Computed values

4H-SiC (P63mc), F on C's site next to a vacancy of Si, on the hexagonal site of C and the quasi-cubic site of Si, net spin 0 μB at charge -1 and 1 μB at charge -2, in a metastable form at charge -2 | HSE06 + one-dimensional multiphonon theory (remark: such values missed their lab check badly, and real capture can be far faster) | electron-capture cross section of the -1 charge state at room temperature, direct multiphonon process: 5.9e-17 cm² | electron-capture cross section of the -1 charge state at 150 K, direct multiphonon process: 1.9e-17 cm² | electron-capture cross section of the -1 charge state at 450 K, direct multiphonon process: 8.9e-17 cm² | direct multiphonon electron capture coefficient at room temperature for the defect in charge state -1: 1.2e-09 cm³/s | activation energy of the electron capture cross-section near 300 K, charge state -1: 0.03 eV
pair of neutral B and Cu atoms in vacuum, head-on impact, CM-frame energies, lowest electronic state obtained | scalar-relativistic Hartree-Fock (remark: not checked against measurements) | distance of closest approach at 1000 eV: 0.3216 Å | distance of closest approach at 3000 eV: 0.1981 Å
glassy HfSiO₄, reaction Si-O + H2 → Si-H + H-O of one molecule with one Si-O bond, min. found across such bonds | r2SCAN on r2SCAN+rVV10 geometries (remark: barely checked against measurements; a learned potential made the glass; probably about 0.2 eV too low, to judge by coupled cluster on molecules; the search is unsure in glasses with a metal; the attacked bond doesn't fully break) | transition-state energy relative to the gas-phase molecule and pristine glass: 1.58 eV
alpha-TeO₂, Cuᵢ | r2SCAN with HSE06 band edges (remark: a lower state may be missing) | zero-phonon line (ZPL) for electron capture at q = +2: 2.64 eV | relaxation energy for electron capture in charge state +2: 0.89 eV | ⟨ħω⟩ (e⁻ capture, initial q = +2): 50 meV | classical electron capture barrier for charge state +2: 0.86 eV | PL FWHM (300 K, electron capture, initial charge +2): 0.58 eV
an isolated pair of neutral Ne and Hf atoms, lowest electronic state found, relative to the separate atoms | scalar-relativistic MP2 (remark: not checked against measurements; lacks spin-orbit coupling, which matters here) | interaction energy ΔE_int at 2.8 Å: 0.209 eV | interaction energy ΔE_int at 3 Å: 0.128 eV | interaction energy ΔE_int at 3.25 Å: 0.065 eV
hexagonal wurtzite AlN, (0001)-oriented film, 0% biaxial strain | r2SCAN+rVV10 | average QTAIM atomic charge of Al: 2.50 e | average QTAIM atomic charge of N: -2.50 e
Ga-Zn-O in the amorphous phase (Ga:Zn at. ratio 1:5), Zn atom (neighbours O at 1.95, 1.96, 2.06, 2.12 and 2.31 Å; nearest metal Zn at 2.87 Å), quenched sample no. 2, free of defects | LAK ΔSCF on r2SCAN geometries (remark: not checked against measurements; a learned potential made the glass) | Zn 2p core-level binding energy shift relative to the Zn average in the defect-free film: -0.03 eV
SiH2OC(CH3)(CHC(CH3)(O)) adsorbed on Mo(110) | rev-vdW-DF2 | minimum adsorbate–surface C–Mo distance: 2.22 Å | minimum adsorbate–surface O–Mo distance: 2.11 Å | minimum adsorbate–surface Si–Mo distance: 2.55 Å | minimum adsorbate–surface H–Mo distance: 1.89 Å | max. C-C bond length (adsorbate): 1.51 Å | max. C-O bond length (adsorbate): 1.47 Å
CH₃C(CH₂)(CH₃)N* → CH₃C(CH₂)CH₃* + N* on the Si-terminated TaSi₂(10-12) surface | RPBE//rev-vdW-DF2 (remark: the surface itself rearranges; the barrier may be far too high, as the path may not begin at the reactant's lowest pose) | activation energy (E_a) relative to the adsorbed reactant state: 0.68 eV
O-substituted tetragonal MoSi₂(110) (one Mo site, 4.6 Å below the Mo/Si-terminated surface), O moves off-site on relaxation | RPBE on rescaled rev-vdW-DF2 geometries (remark: the same calculation in rev-vdW-DF2 missed its lab check on pure metals) | energy to replace one molybdenum atom with oxygen, using gaseous H₂O minus H₂ as the source and solid molybdenum as the sink: 4.27 eV
EtCOOH adsorbed on α-cristobalite SiO2(101) with 4.9 single silanols per nm², not dissociated, surface concentration 0.61E14 cm-2 | r2SCAN+rVV10 | minimum H-bond length, surface O-H···O (H···acceptor distance): 1.70 Å | largest C-O bond length change, adsorbed minus free molecule: -0.038 Å | largest O-H bond length change, adsorbed minus free molecule: 0.022 Å
the reaction Ti(cyclo[CCHCHCHCHCH])* → Ti* + cyclo[CCHCHCHCHCH]* on Al-terminated γ-TiAl(110) | rev-vdW-DF2 (remark: this method puts whole depositions too far uphill) | energy of reaction with all species adsorbed separately: 1.77 eV
PH₃ adsorbed on the hydrogen-terminated Si₀.₅Ge₀.₅(100) surface with a (2×1) dimer reconstruction and a single H on each dimer atom, not dissociated, surface concentration 0.82E14 cm-2 | r2SCAN+rVV10 (remark: one random arrangement of the alloy) | adsorbate charge state from Bader charge analysis (net charge, electron gain negative): 0.00 e | vacuum-level change caused by the adsorbate: -0.13 eV
amorphous indium gallium zinc oxide (In:Ga:Zn = 2:1:1 in atomic ratio) with interstitial chlorine, charge -1, as a chloride ion, with Cl bonded to Ga at 2.56 Å, In at 2.62 Å, In at 2.66 Å | DFT (r2SCAN) (remark: a learned potential made the glass) | highest harmonic LVM wavenumber of the defect in a rigid host: 249 cm-1 | net atomic charge of that Cl from Bader analysis: -0.68 e
a regular O atom near the interface of amorphous HfO2 on amorphous InGa3Zn2O8, 6.3 Å into the amorphous InGa3Zn2O8 from interface 2, total charge +1, reaction: O-H → H on another O, sought towards the channel's middle | hybrid DFT (HSE06) (remark: one path at one site in one model; the products have a lower arrangement; not checked against measurements) | reverse reaction barrier: 0.80 eV
gas-phase ligand exchange NiCp2 + AlCl3 → NiCpCl + AlCpCl2 | ωB97X-D3(BJ) | length of the reacting Ni–C bond in the first reactant: 2.19 Å | Mayer's bond order for the reacting nickel-carbon bond in the first-listed reactant: 1.87 | atomic charge of Ni in the first reactant from Hirshfeld population analysis: 0.23 e | length of the reacting Al–Cl bond in the second reactant: 2.07 Å | Mayer bond order in reactant 2 of the Al–Cl bond involved in the reaction: 1.27 | Hirshfeld charge on Al in the second reactant: 0.54 e